At the r²SCAN level, RhHfLiGe [F-43m] shows a hole mass (harmonic mean over directions) of 0.547 m_e, a shear modulus (Hill average) of 69.87 GPa, a Young's modulus (Hill average) of 181.8 GPa, an elastic constant C11 of 204.3 GPa and an elastic constant C12 of 126.9 GPa.
At the PBEsol level, NbBi<sub>2</sub>KS<sub>6</sub> [C2/m] shows a hole mass (harmonic mean over directions) of 0.822 m_e.
At the LAK level, SnCdNaKS<sub>4</sub> [I-4] (under +0.75% shear between [100] and [001]) shows a hole mass (harmonic mean over directions) of 0.999 m_e.
According to TASK, InAl6P7 [R3m] (+2% uniaxial strain along [11-20]) has a hole mass (harmonic mean over directions) of 0.438 m_e.
At the rMS-RPBEl level, Na2MgHgF6 [R3] (R3 order with 77% unlike pairs) (remark: doubtful) shows a hole mass (harmonic mean over directions) of 5.115 m_e.
At the TASK level, 4H-SiC [P63mc] (+1.5% shear strain between [1-100] and [11-20]) shows a hole mass (harmonic mean over directions) of 0.698 m_e. When unstrained SiC (4H, P63mc) is measured, the hole mass is 1 m_e (300 K).
At the vdW-DF-cx level, NaIrS2 [P-3m1] shows a hole mass (harmonic mean over directions) of 0.922 m_e, a shear modulus (Hill average) of 41.06 GPa, a Young's modulus (Hill average) of 104.8 GPa, an elastic constant C11 of 174.5 GPa and an elastic constant C12 of 65.33 GPa.
According to mBEEF, Cs<sub>2</sub>SiCl<sub>5</sub>Br [I4mm] (remark: doubtful) has a hole mass (harmonic mean over directions) of 2.113 m_e.
According to HSE06, NbLuO<sub>4</sub> [I4<sub>1</sub>/a] (using the LuBiO<sub>4</sub> cell parameters) (remark: doubtful) has a hole mass (harmonic mean over directions) of 2.300 m_e.
At the r2SCAN+D3(BJ) level, TiAg<sub>2</sub>Cl<sub>6</sub> [R-3] shows a hole mass (harmonic mean over directions) of 1.978 m_e, a shear modulus (Hill average) of 8.51 GPa, a Young's modulus (Hill average) of 23.11 GPa, an elastic constant C11 of 38.81 GPa and an elastic constant C12 of 25.37 GPa.
At the OFR2 level, PdNa<sub>2</sub>S<sub>2</sub> [Cmc2<sub>1</sub>] shows a hole mass (harmonic mean over directions) of 1.771 m_e.
According to PBEsol, α-Mg<sub>2</sub>C<sub>3</sub> (at 6 GPa) has a hole mass (harmonic mean over directions) of 1.194 m_e and a median energy of the optical transitions of 4.694 eV.
According to WC, Zn<sub>4</sub>Na<sub>2</sub>KCsP<sub>4</sub> [I4mm] (remark: doubtful) has a hole mass (harmonic mean over directions) of 0.482 m_e.
According to LDA, SO3 [P21/c] has a hole mass (harmonic mean over directions) of 3.364 m_e.
At the SCAN+rVV10 level, Ga<sub>6</sub>PAs<sub>5</sub> [R3] shows a hole mass (harmonic mean over directions) of 0.132 m_e and a median energy of the optical transitions of 4.068 eV.
According to MS2, GaAl<sub>3</sub>O<sub>4</sub> [C2] (+2% (001) biaxial strain, out-of-plane dimension fixed) has a hole mass (harmonic mean over directions) of 1.246 m_e.
At the AM05 level, PbHg4Te5 [I-4m2] shows a hole mass (harmonic mean over directions) of 0.153 m_e.
At the rVV10 level, C<sub>4</sub>H<sub>10</sub>N<sub>2</sub>O<sub>4</sub> [P2<sub>1</sub>2<sub>1</sub>2<sub>1</sub>] shows a hole mass (harmonic mean over directions) of 4.814 m_e.
According to SG4, PF<sub>3</sub> [Ama2] (at 8 GPa) (remark: doubtful) has a hole mass (harmonic mean over directions) of 5.396 m_e.
At the r2SCAN+D3(BJ) level, B<sub>2</sub>S<sub>2</sub>O<sub>9</sub> [C2] shows a hole mass (harmonic mean over directions) of 2.568 m_e.
At the TPSS level, KLaHf2O6 [Amm2] shows a hole mass (harmonic mean over directions) of 1.357 m_e.
At the PBEsol level, AgK<sub>2</sub>Rb<sub>3</sub>Sb<sub>2</sub> [R-3m] (remark: doubtful) shows a hole mass (harmonic mean over directions) of 0.977 m_e.
At the WC level, NbAu<sub>3</sub>SeTe<sub>3</sub> [R3m] shows a hole mass (harmonic mean over directions) of 0.266 m_e.
At the MS-PBEl level, Tl$_{2}$ZnSnSe$_{4}$ [I-42m, tetragonal] shows a hole mass (harmonic mean over directions) of 0.659 m_e.
According to SCAN, Y<sub>2</sub>Si<sub>2</sub>O<sub>7</sub> [Fd-3m] (under uniaxial strain of +1% in the [110] direction) (remark: doubtful) has a hole mass (harmonic mean over directions) of 1.504 m_e.
According to rVV10, C<sub>2</sub>HgN<sub>2</sub>Se<sub>2</sub> [P2<sub>1</sub>/c] (under uniaxial strain of -1% in the [010] direction) has a hole mass (harmonic mean over directions) of 1.215 m_e, an energy relative to the unstrained cell of 0.084 meV/atom and a uniaxial stress, positive in tension of -0.127 GPa.
At the r²SCAN level, Ag<sub>3</sub>GeF<sub>7</sub> [R3m] (remark: doubtful) shows a hole mass (harmonic mean over directions) of 3.922 m_e.
At the GAM level, zircon-type HfSiO<sub>4</sub> (under uniaxial strain of -0.5% in the [001] direction) shows a hole mass (harmonic mean over directions) of 2.586 m_e, an energy relative to the unstrained cell of 0.344 meV/atom and a uniaxial stress, positive in tension of -1.821 GPa.
According to HSE06, ScSeF [P6<sub>3</sub>mc] (remark: doubtful) has a hole mass (harmonic mean over directions) of 1.949 m_e.
According to PBEsol, Ba2SiSSe3 [P21/m] (remark: doubtful) has a hole mass (harmonic mean over directions) of 0.446 m_e.
According to LDA, GeBi<sub>2</sub>Te<sub>4</sub> [R-3m] (under uniaxial strain of -3.6% in the [11-20] direction) (remark: doubtful: the gap is so narrow that the bands may be inverted) has a hole mass (harmonic mean over directions) of 0.055 m_e.
At the LDA level, C<sub>20</sub>H<sub>10</sub>N<sub>2</sub> [P-1] (at 2 GPa) shows a hole mass (harmonic mean over directions) of 2.475 m_e.